Simulation summary

HSE06 ΔSCF on r2SCAN+rVV10 geometries predicts that a surface Hf atom (bonded to 6 O, and to Cl of the adsorbate; 1.1 Å below the adsorbate-free surface's top heavy atom) beside the adsorbed product of the step O-H* + Si2Cl6 → O-Si(SiCl3)Cl2* + HCl (SiCl3 = trichlorosilyl) on HfO₂(001) (monoclinic, hydroxylated, bridging OH at 7.6 nm⁻²) (coverage 0.95 per nm²) (remark: its lab check passed, but had no case like this; its calibration, in a metal, may not carry over; the product may have lower forms; less sure for a transition metal in a compound) has a Hf 4f7/2 BE (vs. E_vac of the adsorbate-free surface, one-point calibration to experiment) of 21.28 eV.